Calculated properties

| compound | symmetry | system | method | result |
|---|---|---|---|---|
| Mn1 O3 Sr2 | Immm, #71 | - | PBEsol+SOC | density of states within about 0.2 eV of the Fermi level 0.178 states/eV per atom; largest spin moment on one atom 3.206 μB; largest orbital moment on one atom, in size 0.019 μB |
| Cu3 Ni1 Zr4 | P4/mmm, #123 | - | DFT (PBEsol) | density of states within about 0.2 eV of the Fermi level 1.214 states/eV per atom |
| Bi1 Ca1 | P63/mmc, #194 | biaxial ε∥ = +1.6%, (0001) plane | r2SCAN+SOC | density of states within about 0.2 eV of the Fermi level 0.318 states/eV per atom; mean Fermi velocity 7.576 10⁵ m/s; mean in-plane stress, positive in tension 1.222 GPa |
| Al3 Ti1 | P63/mmc, #194 | - | N12-SX | density of states within about 0.2 eV of the Fermi level 0.412 states/eV per atom |
| SnSi4Ge2C | Pm | -1% biaxial strain in the (001) plane | DFT-LDA | density of states within about 0.2 eV of the Fermi level 0.127 states/eV per atom; energy relative to the unstrained cell 2.152 meV/atom; mean in-plane stress, positive in tension -1.630 GPa |
| F6 N1 O2 Pt1 | Cmmm, #65 | at a pressure of 2 GPa | r2SCAN meta-GGA | density of states within about 0.2 eV of the Fermi level 0.516 states/eV per atom; spin polarisation near the Fermi level -93.74 %; largest spin moment on one atom 0.417 μB |
| Co4 Rh1 Ta1 | F-43m, #216 | - | OFR2 | density of states within about 0.2 eV of the Fermi level 1.404 states/eV per atom; spin polarisation near the Fermi level -67.44 %; largest spin moment on one atom 1.526 μB |
| ordered TiSi0.5Sn0.5 | I-4m2, #119 | lattice fixed to that of Ti2AlSn | optPBE-vdW | density of states within about 0.2 eV of the Fermi level 0.906 states/eV per atom; mean Fermi velocity 2.786 10⁵ m/s |
| Si1 Ta2 | I4/mcm, #140 | biaxial ε∥ = -1.5%, (001) plane | PBEsol+SOC | density of states within about 0.2 eV of the Fermi level 0.414 states/eV per atom |
| RuB | P63/mmc | - | SOGGA | density of states within about 0.2 eV of the Fermi level 0.243 states/eV per atom; mean Fermi velocity 6.982 10⁵ m/s; energy relative to the P-6m2 structure 79.00 meV/atom |
| As3 Cu1 Ti2 | P-4m2, #115 | - | r2SCAN meta-GGA | density of states within about 0.2 eV of the Fermi level 0.504 states/eV per atom |
| Au4 Nb1 | I4/m, #87 | uniaxially strained by -2.4% along [001] | SCAN | density of states within about 0.2 eV of the Fermi level 0.901 states/eV per atom |